Simulation summary

We ran r²SCAN on hafnium tantalum nitride (HfTa₂N₅) (Cmcm, #63) (remark: the magnetic order is undecided) and found that its magnetic moment is 0.10 μ_B/atom.

When rock-salt PbS is calculated with rev-vdW-DF2, the magnetic moment is 0.00 μ_B/atom.